rSCAN run on trigonal SnTiPtSe6 (space group P-31m) finished: D(E) averaged from about 0.4 eV below to about 0.4 eV above E_F = 0.219 states/eV per atom
r²SCAN run on tetragonal Ti10FeCo (space group I4/mmm) finished: D(E) averaged from about 0.4 eV below to about 0.4 eV above E_F = 1.210 states/eV per atom
r²SCAN run on Pt4Au2Se3S3 (space group P3m1) finished: D(E) averaged from about 0.4 eV below to about 0.4 eV above E_F = 0.279 states/eV per atom
r²SCAN run on hexagonal TiCuAu (space group P6/mmm) finished: D(E) averaged from about 0.4 eV below to about 0.4 eV above E_F = 0.702 states/eV per atom
r²SCAN run on orthorhombic Ti6Nb3FeRu2 (space group Cmmm), under uniaxial strain of -3% in the [100] direction finished: D(E) averaged from about 0.4 eV below to about 0.4 eV above E_F = 0.784 states/eV per atom, strain energy = 3.881 meV/atom, uniaxial normal stress (compression negative) = -2.877 GPa
rVV10 run on trigonal ordered Ta0.5Nb0.5S2 (space group P-3m1), (0001)-plane biaxial strain: -2% finished: D(E) averaged from about 0.4 eV below to about 0.4 eV above E_F = 0.665 states/eV per atom, strain energy = 12.06 meV/atom, mean biaxial stress (tension positive) = -5.140 GPa
r²SCAN run on rhombohedral In5AuAlN7 (space group R3m), with the lattice vectors of In5GaAlN7 finished: D(E) averaged from about 0.4 eV below to about 0.4 eV above E_F = 0.194 states/eV per atom
rSCAN run on hexagonal CdZr3C2 (space group P6_3/mmc) finished: D(E) averaged from about 0.4 eV below to about 0.4 eV above E_F = 0.449 states/eV per atom